Within HSE06-D3(BJ)//r2SCAN+rVV10, the etch step (*N)(*O)2Si(NH2) + H2O(g) → (*N)(*O)Si(NH2)(OH) + *OH (H2O breaking the Si-O back bond) on amorphous Si2N2O surface with 1.7 NH2/nm², 3.4 OH/nm² and 3.4 NH/nm² (attack on the 1.63 Å bond of the Si with pre-reaction bonds to O (1.63, 1.64 Å) and N (1.71, 1.72 Å), in a cell of 1.18 nm²) (remark: r2SCAN+rVV10 missed its lab check on barriers; a higher saddle may lie on the way; its edge-sharing tetrahedra may be unusually reactive; one patch of a glass that a learned potential made; one site of one small amorphous model; the surface is metastable, as it has a lower form) is found to have an energy barrier from the adsorbed reactants to the transition state of 1.64 eV, a relative TS energy (separated reactants = 0) of 0.77 eV and an activation energy of the reverse reaction of 0.45 eV.
Within DFT-r2SCAN, diffusion of the pair of substitutional P and a vacancy on Si sites along the (103)[010] symmetric tilt grain boundary in C11b WSi2 (remark: not checked against measurements) is found to have a migration barrier Em, [010] direction of 1.68 eV, a migration barrier Em, [-301] direction of 2.16 eV, a minimum migration barrier over directions, relative to the bulk value of 0.71 eV and a migration barrier in the easiest direction minus the bulk's, plus the segregation energy of -0.54 eV.
Within DFT-r2SCAN, an In atom (bonded to 6 O; 3.61 Å from the defect) at interstitial H (charge -1; as H on metal; nearest metals Zn at 1.8 Å, In at 2.0 Å, In at 3.3 Å, In at 3.3 Å and In at 3.4 Å) in amorphous In-Zn-O with In:Zn = 5:1 (remark: such values missed their lab check, which had only other elements; a learned potential made the glass; usually not the lowest form at this charge) is found to have a ¹¹⁵In quadrupolar coupling constant C_Q of -194 MHz and an EFG tensor asymmetry of 0.61.
Within DFT-r2SCAN, C on O's site in alpha-Al2O3 [R-3c] (charge +4) (remark: such values missed their lab check; metastable, as the same atoms form a lower defect) is found to have a defect-induced change in the 1s binding energy of one oxygen atom 2.9 Å from the center of the defect (initial-state model, relative to the perfect crystal) of 1.94 eV, a defect-induced change in the 1s binding energy of one oxygen atom 3.0 Å from the center of the defect (initial-state model, relative to the perfect crystal) of 1.61 eV, a defect-induced change in the 1s binding energy of one oxygen atom 3.1 Å from the center of the defect (initial-state model, relative to the perfect crystal) of 1.73 eV, a defect-induced change in the 1s binding energy of one oxygen atom 3.3 Å from the center of the defect (initial-state model, relative to the perfect crystal) of 1.49 eV and a defect-induced change in the 1s binding energy of one oxygen atom 3.5 Å from the center of the defect (initial-state model, relative to the perfect crystal) of 1.91 eV.
The reaction SiCl4 → SiCl3* + Cl* (dissociative adsorption) on bare anatase TiO2(101) (1.16 nm² cell) was studied in r2SCAN+rVV10 (remark: charges from the smooth valence density), where its Bader charge summed over the atoms from the gas phase, transition state equals 0.02 e and its summed Bader charge of the atoms from the gas phase in the adsorbed-product state equals 0.27 e.
Sc incorporated on the Al sublattice (Sc(Al)) in vanadium aluminum carbide [P63/mmc] was studied in DFT-r2SCAN (remark: not checked against measurements), where its heat of solution of scandium (references: bulk Sc and bulk Al) equals 0.96 eV.
the gas-phase abstraction Cu(iPr-amd) + NH2 → Cu(CH3CH(CH3)NC(CH2)NCH(CH3)CH3) + NH3 (iPr-amd: N,N'-diisopropylacetamidinate) was studied in PW6B95-D3(BJ)//ωB97X-D3(BJ) (remark: the same calculation in ωB97M-V missed its lab check on activation energies), where its ΔH‡(298 K) relative to separated reactants on the doublet surface equals -10.6 kJ mol⁻¹.
A Ga atom (with a share of the trapped electrons; neighbours O at 1.89, 1.98 and 2.00 Å; nearest metal Zn at 2.54 Å; 2.34 Å from the defect) at interstitial H (charge -1; as a hydroxyl; nearest metals Zn at 2.3 Å, Ga at 2.3 Å, Ga at 2.4 Å, Ga at 2.7 Å and Ga at 3.0 Å) in amorphous Ga-Zn-O with Ga:Zn = 5:1 was studied in HSE06 ΔSCF on r2SCAN geometries (remark: not checked against measurements; a learned potential made the glass; metals trap two of the electrons; includes a lasting rearrangement of the glass; without the cell's charged background, about 0.2 eV higher per unit of positive charge), where its EB(Ga 2p) − ⟨EB(Ga 2p, defect-free film)⟩ equals -0.68 eV.
An In atom (bonded to 4 O; to 5 O without the defect; 2.44 Å from the defect) at an O vacancy holding one H (charge +1; as H on metal; the missing O was bonded to 1 In and 2 Ga; nearest metals Ga at 1.9 Å, Ga at 1.9 Å, In at 2.4 Å, In at 3.4 Å and Ga at 3.5 Å) in amorphous In-Ga-O with In:Ga = 1:1 was studied in HSE06 on r2SCAN geometries (remark: such values missed their lab check, which had only other elements; a learned potential made the glass), where its ¹¹⁵In quadrupolar coupling constant C_Q equals -282 MHz.
Within HISS, an O vacancy with added H near the interface of amorphous HfO2 on amorphous Al2O3 (1.9 Å into the amorphous Al2O3 from interface 1) (remark: one site in one model; shallow levels aren't counted; the passivant doesn't stay bonded at the defect) is found to have a q(EF = E_VBM), a-HfO2 of 3 e and an equilibrium defect charge in the n-type limit, EF = EC of amorphous HfO2 of 1 e.
Within r2SCAN+rVV10//rev-vdW-DF2, Co(EtCp)2 adsorbed on Si-terminated CoSi2(111) precovered with 5.4 Cl per nm² (1.49 nm² cell) (remark: the same calculation in rev-vdW-DF2 missed its lab check on clean surfaces; includes a transfer of charge that depends on the cell, and is probably overstated) is found to have an adsorption energy ΔE_ads (exothermic negative) of -2.24 eV and an adsorption energy relative to that on the clean surface (positive = destabilized) of -0.28 eV.
Within harmonic transition-state theory on rev-vdW-DF2, the cleavage reaction N2H4(a) → 2 NH2(a) on the C2H5-covered Ru(10-15) facet (5.9 C2H5 per square nanometre) (A = 1.35 nm²) (remark: this method missed its lab check on clean surfaces' barriers; the layer has a lower arrangement that the search missed; the layer rearranges into a higher form than its reference, and a lower one may exist; the search may have missed a lower arrangement of the layer; any barrier to entering the layer is left out) is found to have a log₁₀ of the reaction probability per gas-surface collision at 300 °C, without blocking by the layer of -1.4.